When tetragonal Zr-Ru-Hg compound Zr2RuHg in P4/mmm, no. 123 is calculated with r2SCAN meta-GGA, the E_f is -0.43 eV per atom. When Y2PdSn in Amm2 is calculated with HSE06 hybrid DFT, the E_f is -0.96 eV per atom. We ran sX-LDA on ScZrRuIr in F-43m and found that its DOS within ~0.2 eV of E_F is 0.217 states/eV per atom. Experiment gives unstrained BaO (Fm-3m) a band gap of 3.9 eV. When rock-salt baria in Fm-3m, no. 225 (+1% (001) biaxial strain, out-of-plane dimension fixed) is calculated with DD-r2SCANH, the calculated E_gap is 4.18 eV.